Formula, Symmetry, System, Method, Remark, Result
HfZrAg, "P4/nmm, tetragonal", -, DFT-HSE06, doubtful: it includes the strain energy of another functional's geometry, heat of formation -0.01 eV atom⁻¹
ZnCu4NiSe8, "R3m, rhombohedral", -, WC, doubtful: it includes the strain energy of another functional's geometry, enthalpy of mixing ΔH_mix from the F-43m end members Zn5NiSe8 and Cu5NiSe8 1.785 meV per atom
Ti4N3, "R-3m, rhombohedral", "oxygen substituting for nitrogen (site 2 of 2), 1 in 12", DFT (LDA), "doubtful: the average over energy may be far from the value at the Fermi level itself, and can even change the other way", density of states N(E) averaged over approximately EF ± 0.4 eV 0.493 states/eV per atom
Rh2NiZn3, "P4/mmm, tetragonal", -, DFT-r2SCAN, -, density of states N(E) averaged over approximately EF ± 0.4 eV 0.568 states/eV per atom
Hf4TiCN4, "I4/m, tetragonal", "neutral native carbon interstitial, 30-atom cell", TM, -, density of states N(E) averaged over approximately EF ± 0.4 eV 0.323 states/eV per atom
HfPtGa6, "R-3m, rhombohedral", -, r2SCAN+SOC, -, density of states N(E) averaged over approximately EF ± 0.4 eV 0.275 states/eV per atom
Cu3Si, "Pm-3m, cubic", "(1 1 1)-oriented surface, 10.4 Å film", PET-MAD-S 1.6 (machine-learned potential), -, surface energy per unit area 1.16 J/m²
TiNi4P2, "P4_2/mnm, tetragonal", "tellurium substituting for phosphorus, 1 in 8", PET-OMat-S (machine-learned potential), -, energy of substitution 2.47 eV
Ta2WVS8, "P3m1, trigonal", "neutral tantalum vacancy (site 2 of 2), 36-atom cell", DFT-PBEsol, -, density of states N(E) averaged over approximately EF ± 0.4 eV 0.540 states/eV per atom; maximum site-projected spin moment 0.000 μ_B
BaRh2GeP, "I4mm, tetragonal", -, DFT-PBEsol, without LO-TO splitting, maximum zone-center phonon frequency (no LO-TO splitting) 351 cm-1
Ta5Mo, "P-3m1, trigonal", "(10-10)-oriented surface, 15.9 Å film", PET-OMat-S (machine-learned potential), -, surface energy per unit area 2.67 J/m²
Sc2Pt4AlGe, "Amm2, orthorhombic", "neutral aluminum on the platinum site (next to 2 Al, 1 Ge, 4 Pt and 4 Sc), 24-atom cell, from the pure elements", TM, doubtful: it includes the strain energy of another functional's geometry, defect formation energy 1.03 eV
Ti2N, "P-31m, trigonal", "(10-11)-oriented surface, 12.9 Å film", MACE-MPA-0 (machine-learned potential), -, surface energy per unit area 2.22 J/m²
Sr2GeO4, Ama2, "Y substituting for Sr (15-fold site), 1 in 8", DFT-PBEsol, -, total magnetic moment per cell 1 μ_B; maximum site-projected spin moment 0.179 μ_B
Ni3Cu3Sn2, "Pmmm, orthorhombic", -, DFT-r2SCAN, -, density of states N(E) averaged over approximately EF ± 0.4 eV 0.490 states/eV per atom
Mo3Al8, "C2/m, monoclinic", "gold substituting for aluminum (site 4 of 4), 1 in 24", DFT-PBEsol, -, energy of substitution 1.42 eV